First-principles data

When La8MgCo2 (space group C2/m) is calculated with DFT (r2SCAN), the mean atomic volume is 32 Å³/atom. We ran DFT (r2SCAN) on Zr2TaCu6 (space group P6/mmm) and found that its unscreened free-electron (Drude) plasma energy is 4.71 eV, its minimum Drude plasma frequency over polarization directions is 3.90 eV, its first (lowest) plasmon energy is 15.18 eV, its −ε1/ε2 at 633 nm is 0.03, its solar energy absorption of an opaque layer is 39 % and its VLT (10 nm film) is 13 %. When NaNiIrF6 (space group P-31c) is calculated with r2SCAN+U, the ΔE_hull is 40 meV per atom, the crystallographic density Dx is 5.54 g/cm3 and the ΔEf with SOC is -2.159 eV/atom. We ran DFT (r2SCAN) on K3ReO4 (space group I-42m) and found that its ΔE_hull is 8 meV per atom, its cohesion energy is 4.52 eV/atom, its crystallographic density Dx is 4.13 g/cm3 and its ΔEf with SOC is -1.832 eV/atom.